r2SCAN+rVV10 run on amorphous Al2O3 with 7.2 OH per nm², carrying the product of O-H* + RuO4 → O-RuO3(OH)*, reaction RuO3(OH)* + H2 → (RuO3(OH)·H2)* (with its H-H bond parted), supercell area of 1.11 nm² (remark: one patch of a glass that a learned potential made; the slab has a lower form) finished: length of the new H-O bond in the product (shorter of two) = 0.97 Å, length of the new H-O bond in the product (longer of two) = 0.97 Å
HSE06 + one-dimensional multiphonon theory run on GaN, Mo incorporated on the Ga sublattice, overall spin moment 1 μB when the defect charge is +2, 2 μB when it is +1 (remark: from an extrapolated curve; other routes probably dominate; such values missed their lab check badly, and real capture can be far faster) finished: hole trapping cross-section at 300 K, direct multiphonon mechanism, trap charge +1 before capture = 3.5e-22 cm², hole trapping cross-section at 150 K, direct multiphonon mechanism, trap charge +1 before capture = 5.1e-23 cm², hole trapping cross-section at 450 K, direct multiphonon mechanism, trap charge +1 before capture = 1.1e-21 cm², nonradiative hole capture coefficient at 300 K, direct multiphonon emission, for a centre initially in charge state +1 = 3.5e-15 cm³/s, Ea(σp) near 300 K, q = +1 before capture = 0.07 eV
r2SCAN+rVV10 run on supported Ir_4 cluster on bare m-HfO2(-111), no reaction with the surface (remark: this method missed its lab check) finished: energy of the heaped or upright form less the flat-lying form = -0.16 eV
r2SCAN+rVV10 run on free-standing α-Ga2O3(01-12) thin film (corundum, R-3c, 8 cation layers), indexed with a = 5.0 Å, b = 5.0 Å, c = 13.4 Å, coverage of 3 H2O per 27 Å² on each surface (remark: not checked against measurements) finished: mean cation–O bond length for 4-coordinate O at the surface = 2.00 Å, average net atomic charge (Bader) of surface oxygen with 4 cation neighbors = -1.32 e, mean metal–ligand bond length of surface OH species attached to 1 metal centre = 1.85 Å, average Bader charge on surface OH species coordinated to 1 metal atom = -0.66 e, average M–OH bond length for surface OH coordinated to 3 cations = 2.05 Å, Bader group charge averaged over surface OH species with 3-fold cation coordination = -0.67 e
LAK on r2SCAN geometries run on amorphous InGaZnO4 of low density (4.75 g/cm³), O atom (neighbours Zn at 1.96 Å (which has 4 O), Zn at 2.02 Å (4 O), In at 2.12 Å (3 O), Zn at 2.13 Å (4 O); 3.42 Å from the defect) at an O vacancy (charge +1; the missing O was bonded to 1 In, 1 Ga and 1 Zn; nearest metals In at 1.8 Å, Zn at 2.0 Å, Ga at 2.8 Å, In at 3.6 Å and Zn at 4.0 Å) (remark: not checked against measurements; a learned potential made the glass; this form is never the stable one in HSE06) finished: Fermi contact coupling A_iso of ¹⁷O = -58.6 MHz, ¹⁷O hyperfine principal value (smallest in magnitude) = -40.7 MHz, intermediate-magnitude ¹⁷O A-tensor principal component = -41.4 MHz, ¹⁷O hyperfine coupling Azz (largest-magnitude principal value) = -93.7 MHz
PBEsol on r2SCAN geometries run on CdTe (F-43m), O replacing Te at the coherent twin interface with (111) twin plane, rotational twin, charge state 0 (remark: not checked against measurements) finished: segregation energy at the site closest to the fault plane (negative = bound) = -0.015 eV
r2SCAN+rVV10 run on RuCp2/Rh(111) (clean surface), molecularly adsorbed at 1.01 per nm² (remark: partly dissociated, with a bond stretched by over 18%; at best metastable, as a reacted form is lower in r2SCAN+rVV10) finished: surface deformation energy = 0.27 eV, adsorbate preparation energy = 5.42 eV, interaction energy of adsorbate and substrate frozen in their adsorbed geometries = -7.72 eV, change in nonlocal dispersion energy on adsorption = -1.13 eV
DFT-PBEsol run on wurtzite-structure Zn0.67Mg0.33O with 2.08% cation-site occupancy by zirconium and 2.08% charge-compensating metal-site vacancies, fully relaxed, single Zn30Mg16ZrO48 SQS (remark: not checked against measurements) finished: lattice parameter a = 3.270 Å, cell parameter c = 5.110 Å
r2SCAN+rVV10 run on NH2 adsorbed on bare TiN(111), ending in Ti, coverage 1.08 per nm², intact (remark: the slab's magnetism is unchecked; the slab's magnetism is probably much exaggerated) finished: shortest N-Ti bond length between adsorbate and surface = 2.15 Å, maximum adsorption-induced N–H bond length change = 0.002 Å
TASK run on H_i at the Si3N4/Al0.25Ga0.75N interface for both polarities of Al0.25Ga0.75N, 1.4 Å into the amorphous Si3N4 from interface 1, the metal face, (0001), of Al0.25Ga0.75N against Si3N4, bonded to 1 N at charge +1, bonded to 1 Si at charge -1 (remark: one site in one model; the defect moves or rebonds away from this site; the H stays a proton, with its electrons on the stack's own atoms; the same calculation in HSE06 missed its lab check) finished: spacing of the (q/q−1) and (q+1/q) charge transition levels, U_eff = ε(q/q−1) − ε(q+1/q), at q = 0 = -2.41 eV
rev-vdW-DF2 run on Cl on S's site beside a vacancy of S across the layer in free-standing monolayer 2H-WS2 finished: q at EF = E_VBM + Eg/2 = 0.00 e
hybrid DFT (HSE06) run on β-Si3N4, S incorporated on the N sublattice, charge -2, spin 1/2, on the N site with 3 Si at a mean 1.74 Å, about C1 symmetry, nucleus: N with 3 Si at 1.71 to 1.80 Å, 1.8 Å from the atom with the most spin (remark: this charge is never the stable one) finished: site-projected net spin of p character (PAW sphere) = 0.036 electrons
PBEsol ΔSCF on r2SCAN+rVV10 geometries run on H-terminated Si0.5Ge0.5(100)-(2×1) (one H per dimer atom), O atom (in C5H9O2; bonded to H and C; donating an H bond to O) of reacted acetylacetone (enol) (turned into C5H9O2 (with H from the slab, on Si)), adsorbed at a surface density of 0.82 × 10¹⁴ per cm² (remark: not checked against measurements; one random arrangement of the alloy; other products may be lower) finished: core-level O 1s binding-energy shift (relative to O bonded to H and C in gaseous Hacac) = -1.37 eV
PBE0-D3(BJ)//ωB97X-D3(BJ) run on unimolecular decomposition of AlH2(CF3)(g) to AlH(CF3)(g) and H(g) (remark: not checked against measurements) finished: bond dissociation energy (BDE) at 0 K = 3.37 eV
DFT (r2SCAN) run on a-Ga-Zn-O (cation ratio Ga:Zn = 2:1), O atom (bonded to 2 Ga and 2 Zn; 3.89 Å from the defect) at an O vacancy (charge +2; the missing O was bonded to 2 Ga and 2 Zn; nearest metals Ga at 1.8 Å, Zn at 2.3 Å, Zn at 2.6 Å, Ga at 2.6 Å and Zn at 3.0 Å) (remark: not checked against measurements; a learned potential made the glass; includes a lasting rearrangement of the glass; without the cell's charged background, about 0.2 eV higher per unit of positive charge; with the core hole its sign may differ) finished: ΔEB(O 1s, initial state) with respect to the pristine-film O average = 0.18 eV, initial-state contribution to the O 1s binding energy shift, referenced to the same atom with no defect present = 0.02 eV
r2SCAN-D4//ωB97X-D3(BJ) run on ionizing collision of an electron with a free GeCl2(OH2) molecule producing GeCl(OH2) + Cl⁺ + 2e (remark: not checked against measurements) finished: thermodynamic threshold energy at 0 K = 17.24 eV
PBEsol on rescaled r2SCAN geometries run on Al3Ti (I4/mmm), free-standing [100] nanowire (d = 0.46 nm), D022 structure, 4 atoms per repeat, as Al3Ti, 300 K, current along the wire (remark: not checked against measurements; functionals differ widely on its moments; very sensitive to the Fermi level) finished: G_ball = 2.44 G₀, specific ballistic conductance Gb/A = 1.16 ×10¹⁵ S/m², conductance per unit cross section relative to bulk in the ballistic limit = 2.11, conductivity normalised by its bulk value at the same constant τ = 1.34, ratio of majority-spin to total ballistic conductance = 40 %
ωB97M-V//ωB97X-D3(BJ) run on dissociative electron capture by gaseous CHF2CN to give CF2CN⁻ and atomic hydrogen, parent molecule: difluoroacetonitrile (remark: not checked against measurements) finished: thermodynamic threshold energy at 0 K = 2.08 eV
r2SCAN+rVV10//rev-vdW-DF2 run on CH4/RuAl(100) (Al termination, CH3 precoverage 7.4 nm⁻²), A = 1.07 nm² (remark: the same calculation in rev-vdW-DF2 missed its lab check on clean surfaces) finished: surface binding energy of the adsorbate, Eb (negative if bound) = -0.12 eV, change in adsorbate binding energy from the clean surface (positive = weakened, negative = strengthened) = 0.01 eV
transition-state theory on r2SCAN+rVV10 run on clean Ge(100)-p(2×2) with buckled dimers, SiCl4 adsorbed, supercell area of 1.28 nm² finished: Arrhenius E_des for intact molecular desorption at 250 °C = 0.32 eV, log10(A_des / s⁻¹) for molecular desorption at 250 °C = 15.6, lg(k_des/s⁻¹), molecular desorption, T = 150 °C = 11.7, lg(k_des/s⁻¹), molecular desorption, T = 250 °C = 12.5, lg(k_des/s⁻¹), molecular desorption, T = 350 °C = 12.9
r2SCAN+rVV10 run on Pca2_1 Hf0.5Zr0.5O2 (101) slab in vacuum (3 cation layers), c-axis bulk polarization, alternating hafnium and zirconium planes, uncovered surfaces, face polarity assigned as cut (remark: not checked against measurements; the film left that phase as it relaxed, and what it became depends on the search) finished: interplanar spacing of cation planes 1 and 2, indexed from the surface the polarization points toward = 1.651 Å, interplanar spacing of cation planes 2 and 3, indexed from the surface the polarization points toward = 1.665 Å
hybrid DFT (HSE06) run on Si vacancy near the interface of SiO2 on 4H-SiC(11-20), distance to interface 2: 6.8 Å, within 4H-SiC, site coordination: 4 C (remark: one site in one model) finished: total spin magnetization in charge state -3 = 1 Bohr magnetons, d(C–C), shortest across the vacancy in the -3 charge state = 3.35 Å, largest Hirshfeld atomic magnetic moment, on C, in charge state -3 = 0.56 Bohr magnetons
optB88-vdW//rev-vdW-DF2 run on reaction Ir(Me-amd)(CO)2* + H* → Ir(CO)2* + HMe-amd* on Al/Ir-terminated IrAl(110), HMe-amd: N,N'-dimethylacetamidine, Me-amd: N,N'-dimethylacetamidinate (remark: this method puts whole depositions too far uphill) finished: ΔE of reaction with adsorbates at infinite separation = 0.06 eV
DFT (r2SCAN) run on SiO2 (P3121), cleavage on the (10-11) plane, α-quartz structure (remark: this method missed its lab check; the slab may have begun to change phase, so it may depend on the thickness; the indices depend on the axes' setting, which may be turned 180° about c from the usual one; leaves out plastic flow and lattice trapping) finished: lowest mode-I Griffith critical stress intensity KG among all crack-front directions = 0.453 MPa m^0.5, maximum Griffith mode-I fracture toughness over crack-front directions = 0.46 MPa m^0.5